{"formula": "CsCu2P", "sg": "I41/amd", "xc": "MACE-MPA-0 (machine-learned potential)", "remark": "without LO-TO splitting", "top optical phonon [cm⁻¹]": 449}
{"formula": "rhombohedral YCuAl4Ge2 (yttrium copper aluminum germanide)", "sg": "No. 166", "xc": "MACE-MPA-0 (machine-learned potential)", "remark": "without LO-TO splitting", "top optical phonon [cm⁻¹]": 279}
{"formula": "BeCdHgS3", "sg": "P3m1", "xc": "MACE-MPA-0 (machine-learned potential)", "remark": "without LO-TO splitting", "top optical phonon [cm⁻¹]": 565}
{"formula": "AsSeBr", "sg": "P63mc", "xc": "PBEsol+D3", "remark": "without LO-TO splitting", "top optical phonon [cm⁻¹]": 272}
{"formula": "Zr2NiAu3", "sg": "P4mm", "xc": "MACE-MPA-0 (machine-learned potential)", "remark": "without LO-TO splitting", "top optical phonon [cm⁻¹]": 201}
{"formula": "tetragonal intermetallic PdPt4Ni3", "sg": "No. 139", "xc": "MACE-MPA-0 (machine-learned potential)", "remark": "without LO-TO splitting", "top optical phonon [cm⁻¹]": 224}
{"formula": "orthorhombic GeO4Sn", "sg": "No. 65", "xc": "r2SCAN", "remark": "without LO-TO splitting", "top optical phonon [cm⁻¹]": 808}
{"formula": "tetragonal BaAl2HfO6 (barium aluminum hafnium oxide)", "sg": "No. 123", "xc": "MACE-MPA-0 (machine-learned potential)", "remark": "without LO-TO splitting", "top optical phonon [cm⁻¹]": 842}
{"formula": "Ga2Si2S5O", "sg": "Cm", "xc": "PBEsol", "remark": "without LO-TO splitting", "top optical phonon [cm⁻¹]": 782}
{"formula": "cubic LiMn3C (lithium manganese carbide)", "sg": "No. 221", "xc": "PBEsol", "remark": "without LO-TO splitting", "top optical phonon [cm⁻¹]": 753}
{"formula": "orthorhombic C4H6I2N2Zn", "sg": "No. 63", "case": "at p = 4 GPa", "xc": "HSE06+D3(BJ)", "remark": "without LO-TO splitting", "top optical phonon [cm⁻¹]": 3258}
{"formula": "Hf3Ti3CoSeS", "sg": "P-6", "xc": "HSE06", "remark": "without LO-TO splitting", "top optical phonon [cm⁻¹]": 306}
{"formula": "orthorhombic intermetallic MnFe4PdCo2", "sg": "No. 47", "xc": "MACE-MPA-0 (machine-learned potential)", "remark": "without LO-TO splitting", "top optical phonon [cm⁻¹]": 264}
{"formula": "orthorhombic CuAlGaTe4 (copper aluminum gallium telluride)", "sg": "No. 16", "xc": "SevenNet-0 (machine-learned potential)", "remark": "without LO-TO splitting", "top optical phonon [cm⁻¹]": 290}
{"formula": "K2AgAsSeS3", "sg": "Cm", "xc": "MACE-MPA-0 (machine-learned potential)", "remark": "without LO-TO splitting", "top optical phonon [cm⁻¹]": 358}
{"formula": "tetragonal MgY2GaO (magnesium yttrium gallium oxide)", "sg": "No. 123", "xc": "MACE-MPA-0 (machine-learned potential)", "remark": "without LO-TO splitting", "top optical phonon [cm⁻¹]": 351}
{"formula": "tetragonal intermetallic Sc2ZrIn", "sg": "No. 123", "xc": "PET-OMat-S (machine-learned potential)", "remark": "without LO-TO splitting", "top optical phonon [cm⁻¹]": 203}
{"formula": "C22H19NOSe", "sg": "P1", "xc": "r2SCAN+D3(BJ)", "remark": "without LO-TO splitting", "top optical phonon [cm⁻¹]": 3198}
{"formula": "orthorhombic Cd2KLi2RbTe4", "sg": "No. 21", "xc": "PBEsol", "remark": "without LO-TO splitting", "top optical phonon [cm⁻¹]": 301}
{"formula": "In4AlAs3Sb2", "sg": "Imm2", "xc": "PBEsol", "remark": "without LO-TO splitting", "top optical phonon [cm⁻¹]": 320}
{"formula": "rhombohedral Mo2ZnC (molybdenum zinc carbide)", "sg": "No. 166", "xc": "SevenNet-0 (machine-learned potential)", "remark": "without LO-TO splitting", "top optical phonon [cm⁻¹]": 609}
{"formula": "orthorhombic Hg2SSe2Zn", "sg": "No. 36", "xc": "PBEsol", "remark": "without LO-TO splitting", "top optical phonon [cm⁻¹]": 305}
{"formula": "orthorhombic Zr3HfO8 (zirconium hafnium oxide)", "sg": "No. 25", "xc": "PBEsol", "remark": "without LO-TO splitting", "top optical phonon [cm⁻¹]": 684}
{"formula": "hexagonal HgMgTe2 (mercury magnesium telluride)", "sg": "No. 186", "xc": "PET-OMAD-S (machine-learned potential)", "remark": "without LO-TO splitting", "top optical phonon [cm⁻¹]": 257}